Computed values

## orthorhombic intermetallic YMg₅Rh (Cmcm, no. 63)
PBEsol results
volume: 21 Å³ per atom

## BaWC2 (Pnma)
r2SCAN results
density: 7.25 g/cm³
energy above competing phases: 176 meV/atom
cohesive energy: 6.28 eV/atom
states at Fermi level: 0.04 per eV per atom

## Li3InP2 (P42/nmc)
ensemble Monte Carlo (on r2SCAN's valleys corrected by HSE06) results
drift velocity of electrons at 100 kV/cm: 1.39 10⁷ cm/s

## hexagonal intermetallic Cs₂MgSn (P6₃/mmc, no. 194)
r2SCAN+rVV10 results
net magnetic moment: 0.0 μB per atom

## rhombohedral Ge1 In3 O6 (R3̄, no. 148)
r2SCAN results
net magnetic moment: 0.0 μB per atom

## monoclinic Hg₃AlSn₂F₉ (mercury aluminum tin fluoride) (C2/m, no. 12), (0 1 1) slab
r2SCAN results
remark: perhaps lowered by a distortion
surface energy: 0.2 J/m²

## (1 2 0)-oriented wurtz-stannite Ag₂CdGeS₄ surface
r2SCAN results
remark: perhaps lowered by a distortion
surface energy: 0.2 J/m²

## trigonal Ca2 P6 Pt4 Sr3 Zn2 (P3̄m1, no. 164)
r2SCAN results
shear modulus: 43 GPa
Young's modulus: 110 GPa